{"compound": "MgZnS2", "space_group": "I-42d", "method": "hybrid DFT (HSE06)", "theoretical band gap [eV]": 3.94}
{"compound": "Ga₃AlPAs₃", "space_group": "#156", "system": "biaxially strained by +1% in the (0001) plane", "method": "hybrid DFT (HSE06)", "theoretical band gap [eV]": 1.47}
{"compound": "InGa₂Al₃As₆", "space_group": "#156", "system": "biaxially strained by +4.5% in the (0001) plane", "method": "DD-r2SCANH", "theoretical band gap [eV]": 0.89}
{"compound": "ZnSiO3", "space_group": "P-1", "method": "HISS", "theoretical band gap [eV]": 6.17}